{"formula": "tetragonal Pt14VTa", "sg": "P4/mmm, #123", "case": "point defect Va_Pt^{0} (site 2 of 5), 32-site supercell", "xc": "r²SCAN", "density of states within about 0.4 eV of the Fermi energy [states/eV per atom]": 0.911}
{"formula": "orthorhombic PbSbO2I", "sg": "Cmcm, #63", "xc": "BEEF-vdW", "remark": "doubtful", "reciprocal of the direction-averaged inverse hole effective mass [m0]": 1.060}
{"formula": "cubic CuPt6Sb", "sg": "Fm-3m, #225", "case": "point defect Ge_Sb, substituted fraction x = 1/4", "xc": "HSE", "ΔE_sub [eV]": -0.22}
{"formula": "orthorhombic Ge8SiC", "sg": "Imm2, #44", "case": "point defect As_Si, substituted fraction x = 1/5", "xc": "GFN1-xTB (tight binding)", "density of states within about 0.4 eV of the Fermi energy [states/eV per atom]": 0.168}
{"formula": "trigonal ordered Ga2.5Al1.5N3As", "sg": "P3m1, #156", "case": "point defect v_As^{0} (next to 4 Ga), 48-site supercell", "xc": "r²SCAN+SOC", "density of states within about 0.4 eV of the Fermi energy [states/eV per atom]": 0.079}
{"formula": "trigonal Ni2H", "sg": "P-3m1, #164", "case": "point defect C_i^{0}, Ni-rich environment, 27 atoms per supercell", "xc": "r²SCAN+rVV10", "formation energy E_f [eV]": 0.31}
{"formula": "hexagonal Cu2Hf", "sg": "P6/mmm, #191", "case": "(11-20)-oriented surface, 8.4 Å thin film", "xc": "GGA-PBEsol", "remark": "doubtful", "density of states within about 0.2 eV of the Fermi energy [states/eV per atom]": 0.813}
{"formula": "tetragonal Nb5Ba2O9", "sg": "P4/mmm, #123", "case": "point defect Hf_Ba, substituted fraction x = 1/4", "xc": "GGA-PBEsol", "ΔE_sub [eV]": 4.94}
{"formula": "trigonal AgNbTaS4", "sg": "P3m1, #156", "case": "sheet, 1-layer-thick film", "xc": "HSE03+SOC", "density of states within about 0.2 eV of the Fermi energy [states/eV per atom]": 0.318}
{"formula": "orthorhombic HgAgSBr", "sg": "Pmma, #51", "case": "point defect Te_S, substituted fraction x = 1/8", "xc": "HSE", "remark": "doubtful: it includes the strain energy of another functional's geometry", "ΔE_sub [eV]": 0.08}
{"formula": "Ga2TeSe4", "sg": "C2/m", "xc": "r²SCAN+D3(BJ)", "calculated density [g/cc]": 5.258, "avg. NN distance rNN [Å]": 2.450, "length of lattice vector a [Å]": 12.44, "b-axis length [Å]": 3.885, "unit-cell edge length c [Å]": 9.390, "lattice angle β of the conventional cell [deg]": 125.8}
{"formula": "rhombohedral AuCo2Sc4", "sg": "R-3m, #166", "case": "(0001)-oriented surface, 21.3 Å thin film", "xc": "WC", "workfunction [eV]": 1.97}